Calculated properties

* InAlO<sub>3</sub> (R3m), 3 GPa: r²SCAN (remark: without LO-TO splitting) ω<sub>max</sub>(Γ) 683 cm-1
* Ca<sub>3</sub>GaN (Pm-3m): SevenNet-l3i5 (machine-learned potential) (remark: without LO-TO splitting) ω<sub>max</sub>(Γ) 344 cm-1
* YHBrI (P6<sub>3</sub>mc): r2SCAN+D3(BJ) (remark: without LO-TO splitting) ω<sub>max</sub>(Γ) 1011 cm-1
* Hf<sub>4</sub>ZnGaO<sub>2</sub> (P-6m2): GGA-PBEsol (remark: without LO-TO splitting) ω<sub>max</sub>(Γ) 422 cm-1
* LiMgBi (R-3m): PET-OMat-S (machine-learned potential) (remark: without LO-TO splitting) ω<sub>max</sub>(Γ) 276 cm-1
* Nb<sub>4</sub>ZnSiC<sub>2</sub> (P-6m2): SevenNet-0 (machine-learned potential) (remark: without LO-TO splitting) ω<sub>max</sub>(Γ) 587 cm-1
* CaInGaTe4 (I-4): GGA-PBEsol (remark: without LO-TO splitting) ω<sub>max</sub>(Γ) 208 cm-1
* alpha-GeTe (R3m): r²SCAN (remark: without LO-TO splitting) ω<sub>max</sub>(Γ) 157 cm-1 [lab value: highest zone-centre phonon 122 cm⁻¹ (rhombohedral, A1 mode, Raman)]
* GeSi<sub>5</sub> (I-4m2), 3 GPa: r²SCAN (remark: without LO-TO splitting) ω<sub>max</sub>(Γ) 521 cm-1
* BaFeRhP2 (I-4m2): MACE-MPA-0 (machine-learned potential) (remark: without LO-TO splitting) ω<sub>max</sub>(Γ) 327 cm-1
* TaVPt<sub>6</sub> (Cmmm), +1.6% biaxial strain parallel to (001): r²SCAN (remark: without LO-TO splitting) ω<sub>max</sub>(Γ) 190 cm-1
* AgBi<sub>3</sub>S<sub>6</sub> (P-1), uniaxial strain ∥ [010]: -0.8%: r²SCAN (remark: without LO-TO splitting) ω<sub>max</sub>(Γ) 329 cm-1
* BaIrGe (P4/nmm), -1.5% biaxial strain parallel to (001): r²SCAN (remark: without LO-TO splitting) ω<sub>max</sub>(Γ) 247 cm-1
* TiPd<sub>5</sub>Si<sub>4</sub> (P4/mmm): GGA-PBEsol (remark: without LO-TO splitting) ω<sub>max</sub>(Γ) 305 cm-1
* LiCuHfBr<sub>6</sub> (R3), +2.25% shear, axes [1-100] and [0001]: r2SCAN+D3(BJ) (remark: without LO-TO splitting) ω<sub>max</sub>(Γ) 253 cm-1
* Sr<sub>2</sub>Rh<sub>3</sub>Zn (R-3m): GGA-PBEsol (remark: without LO-TO splitting) ω<sub>max</sub>(Γ) 220 cm-1
* PbSi<sub>3</sub>C<sub>3</sub>Sn (Pm): r²SCAN (remark: without LO-TO splitting) ω<sub>max</sub>(Γ) 872 cm-1
* L12 VPt<sub>3</sub>, uniaxial strain ∥ [111]: -1%: MEAM (force field) (remark: without LO-TO splitting) ω<sub>max</sub>(Γ) 274 cm-1
* ordered AlP<sub>0.75</sub>As<sub>0.25</sub> (R3m): PET-OMAD-S+D3(BJ) (machine-learned potential) (remark: without LO-TO splitting) ω<sub>max</sub>(Γ) 461 cm-1
* CuAlSnSe<sub>4</sub> (I-4): GGA-PBEsol (remark: without LO-TO splitting) ω<sub>max</sub>(Γ) 347 cm-1
* Zr2AuAg (Cmmm), on the lattice of Zr2AuZn: PET-OMat-S (machine-learned potential) (remark: without LO-TO splitting) ω<sub>max</sub>(Γ) 200 cm-1
* In<sub>2</sub>Ga<sub>2</sub>PAs<sub>3</sub> (R3m), 2 GPa: r²SCAN (remark: without LO-TO splitting) ω<sub>max</sub>(Γ) 338 cm-1
* Hg2SnGeAs4 (I-4): GGA-PBEsol (remark: without LO-TO splitting) ω<sub>max</sub>(Γ) 246 cm-1
* ZrNi<sub>2</sub>P<sub>2</sub> (I4/mmm), +1% biaxial (100) strain at constant perpendicular cell length: HSE (remark: without LO-TO splitting) ω<sub>max</sub>(Γ) 463 cm-1